According to DFT-r2SCAN, a Zn atom (with a share of the trapped electrons; neighbours O at 1.96, 1.96 and 2.19 Å; nearest metal Ga at 2.51 Å; 1.58 Å from the defect) at an O vacancy holding one H (charge -1; as H on metal; the missing O was bonded to 1 Ga and 2 Zn; nearest metals Zn at 1.6 Å, Ga at 1.7 Å, Zn at 2.1 Å, Zn at 3.2 Å and Ga at 3.3 Å) in a-InGaZnO (In:Ga:Zn = 1:1:2) (remark: a learned potential made the glass; it may ionize in a larger cell; metals trap two of the electrons, and in HSE06 such forms are almost never as stable as charge +1) has a gain ΔN_s in sphere-integrated s-state occupation, referenced to the same atom in the defect-free system of 0.06.
According to DFT-r2SCAN, a Ga atom (with a share of the trapped electrons; neighbours O at 1.90, 1.91 and 2.09 Å; nearest metal Zn at 2.52 Å; 1.62 Å from the defect) at an O vacancy (charge 0; the missing O was bonded to 2 Ga and 1 Zn; nearest metals Zn at 1.5 Å, Ga at 1.6 Å, Ga at 2.5 Å, Zn at 3.0 Å and Ga at 3.3 Å) in amorphous Ga-Zn oxide (Ga:Zn = 1:1) (remark: a learned potential made the glass) has a gain ΔN_s in sphere-integrated s-state occupation, referenced to the same atom in the defect-free system of 0.13.
At the DFT-r2SCAN level, an In atom (with a share of the trapped electrons; neighbours O at 2.10, 2.16, 2.21 and 2.27 Å; nearest metal Ga at 2.73 Å; 1.8 Å from the defect) at an O vacancy (charge 0; the missing O was bonded to 2 In and 1 Ga; nearest metals Ga at 1.6 Å, In at 1.8 Å, In at 2.5 Å, In at 3.3 Å and In at 3.5 Å) in a-InGaZnO (In:Ga:Zn = 4:1:1) (remark: a learned potential made the glass) shows a gain ΔN_s in sphere-integrated s-state occupation, referenced to the same atom in the defect-free system of 0.10.
According to DFT-r2SCAN, a Ga atom (with a share of the trapped electrons; neighbours O at 1.87, 1.90 and 1.91 Å; nearest metal Ga at 2.65 Å; 1.56 Å from the defect) at an O vacancy (charge 0; the missing O was bonded to 3 Ga; nearest metals Ga at 1.5 Å, Ga at 1.6 Å, Ga at 2.2 Å, Ga at 3.1 Å and Zn at 3.5 Å) in amorphous ternary oxide containing gallium and zinc in a mole ratio of 5 to 1 (remark: a learned potential made the glass) has a gain ΔN_s in sphere-integrated s-state occupation, referenced to the same atom in the defect-free system of 0.10.
According to DFT-r2SCAN, an In atom (with a share of the trapped electrons; neighbours O at 2.25, 2.26, 2.34, 2.34 and 2.43 Å; nearest metal Zn at 2.97 Å; 2.41 Å from the defect) at interstitial H (charge -1; as a hydroxyl; nearest metals Zn at 2.4 Å, In at 2.4 Å, Zn at 2.4 Å, In at 2.5 Å and Zn at 2.9 Å) in a-InGaZnO (In:Ga:Zn = 5:1:6) (remark: a learned potential made the glass; the structure isn't a minimum in HSE06; it may ionize in a larger cell; metals trap two of the electrons, and in HSE06 such forms are almost never as stable as charge +1) has a gain ΔN_s in sphere-integrated s-state occupation, referenced to the same atom in the defect-free system of 0.19.
According to DFT-r2SCAN, a Ga atom (with a share of the trapped electrons; neighbours O at 1.89, 1.94 and 1.99 Å; nearest metal Ga at 2.44 Å; 3.18 Å from the defect) at interstitial H (charge -1; as a hydroxyl; nearest metals Ga at 2.4 Å, Zn at 2.5 Å, Zn at 2.7 Å, Ga at 3.2 Å and Ga at 3.2 Å) in amorphous ternary oxide containing gallium and zinc in a mole ratio of 2 to 1 (remark: a learned potential made the glass; metals trap two of the electrons) has a gain ΔN_s in sphere-integrated s-state occupation, referenced to the same atom in the defect-free system of 0.15.
According to DFT-r2SCAN, an In atom (with a share of the trapped electrons; neighbours O at 2.10, 2.18, 2.26, 2.26 and 2.33 Å; nearest metal In at 3.13 Å; 1.9 Å from the defect) at an O vacancy (charge 0; the missing O was bonded to 4 In; nearest metals In at 1.8 Å, In at 1.9 Å, In at 2.4 Å, In at 2.5 Å and Ga at 3.5 Å) in amorphous ternary oxide containing indium and gallium in a mole ratio of 2 to 1 (remark: a learned potential made the glass) has a gain ΔN_s in sphere-integrated s-state occupation, referenced to the same atom in the defect-free system of 0.07.
At the DFT-r2SCAN level, an In atom (with a share of the trapped electrons; neighbours O at 2.14, 2.18, 2.20 and 2.51 Å; nearest metal Ga at 2.67 Å; 1.65 Å from the defect) at an O vacancy (charge 0; the missing O was bonded to 1 In and 2 Ga; nearest metals Ga at 1.5 Å, In at 1.6 Å, Ga at 2.6 Å, Ga at 3.3 Å and In at 3.4 Å) in amorphous ternary oxide containing indium and gallium in a mole ratio of 1 to 1 (remark: a learned potential made the glass) shows a gain ΔN_s in sphere-integrated s-state occupation, referenced to the same atom in the defect-free system of 0.13.
According to DFT-r2SCAN, an In atom (with a share of the trapped electrons; neighbours O at 2.08, 2.13 and 2.18 Å; nearest metal In at 2.95 Å; 4.0 Å from the defect) at an O vacancy holding one H (charge -1; as H on metal; the missing O was bonded to 2 In, 1 Ga and 1 Zn; nearest metals Ga at 1.9 Å, Zn at 2.1 Å, In at 2.2 Å, In at 2.4 Å and In at 3.6 Å) in a-InGaZnO (In:Ga:Zn = 3:2:1) (remark: a learned potential made the glass; it may ionize in a larger cell; metals trap two of the electrons, and in HSE06 such forms are almost never as stable as charge +1) has a gain ΔN_s in sphere-integrated s-state occupation, referenced to the same atom in the defect-free system of 0.17.
According to DFT-r2SCAN, an In atom (with a share of the trapped electrons; neighbours O at 2.12, 2.18, 2.21 and 2.23 Å; nearest metal Ga at 2.61 Å; 1.56 Å from the defect) at an O vacancy with one H 4.2 Å away (charge -1; as H on metal; the missing O was bonded to 2 In and 2 Ga; the metals nearest to the vacant site are In at 1.6 Å, Zn at 1.8 Å, Ga at 1.9 Å, Ga at 3.1 Å and Ga at 3.6 Å) in amorphous In-Ga-Zn oxide (In:Ga:Zn = 2:3:1) (remark: a learned potential made the glass; it may ionize in a larger cell; metals trap two of the electrons, and in HSE06 such forms are almost never as stable as charge +1) has a gain ΔN_s in sphere-integrated s-state occupation, referenced to the same atom in the defect-free system of 0.14.
At the DFT-r2SCAN level, a Ga atom (with a share of the trapped electrons; neighbours O at 1.83 and 1.95 Å; H at 2.14 Å; nearest metal In at 2.68 Å; 2.06 Å from the defect) at an O vacancy holding one H (charge -1; as H on metal; the missing O was bonded to 3 Ga; nearest metals Ga at 1.5 Å, Ga at 2.1 Å, Ga at 2.4 Å, Ga at 3.7 Å and Ga at 3.8 Å) in amorphous In-Ga-Zn oxide (In:Ga:Zn = 1:4:1) (remark: a learned potential made the glass; metals trap two of the electrons, and in HSE06 such forms are almost never as stable as charge +1) shows a gain ΔN_s in sphere-integrated s-state occupation, referenced to the same atom in the defect-free system of 0.24.
At the DFT-r2SCAN level, an In atom (with a share of the trapped electrons; neighbours O at 2.19, 2.20 and 2.46 Å; nearest metal In at 3.01 Å; 2.85 Å from the defect) at interstitial H (charge -1; as a hydroxyl; nearest metals Ga at 2.5 Å, Ga at 2.6 Å, In at 2.9 Å, In at 3.1 Å and Ga at 3.3 Å) in amorphous ternary oxide containing indium and gallium in a mole ratio of 1 to 2 (remark: a learned potential made the glass; it may ionize in a larger cell; metals trap two of the electrons, and in HSE06 such forms are almost never as stable as charge +1) shows a gain ΔN_s in sphere-integrated s-state occupation, referenced to the same atom in the defect-free system of 0.35.
At the DFT-r2SCAN level, a Ga atom (with a share of the trapped electrons; neighbours O at 1.88, 1.89 and 1.93 Å; nearest metal Ga at 2.56 Å; 1.48 Å from the defect) at an O vacancy with one H 2.8 Å away (charge -1; as H on metal; the missing O was bonded to 2 Ga and 2 Zn; the metals nearest to the vacant site are Ga at 1.5 Å, Ga at 1.6 Å, Zn at 2.5 Å, Zn at 2.8 Å and Ga at 3.6 Å) in amorphous InGaZnO4 of low density (5.24 g/cm³) (remark: a learned potential made the glass; metals trap two of the electrons, and in HSE06 such forms are almost never as stable as charge +1) shows a gain ΔN_s in sphere-integrated s-state occupation, referenced to the same atom in the defect-free system of 0.09.
At the DFT-r2SCAN level, an In atom (with a share of the trapped electrons; neighbours O at 2.11, 2.15, 2.17 and 2.32 Å; nearest metal Ga at 2.62 Å; 2.23 Å from the defect) at an O vacancy (charge 0; the missing O was bonded to 2 In and 2 Ga; nearest metals Ga at 1.0 Å, Ga at 2.2 Å, In at 2.2 Å, In at 2.8 Å and Ga at 3.2 Å) in amorphous ternary oxide containing indium and gallium in a mole ratio of 1 to 5 (remark: a learned potential made the glass) shows a gain ΔN_s in sphere-integrated s-state occupation, referenced to the same atom in the defect-free system of 0.12.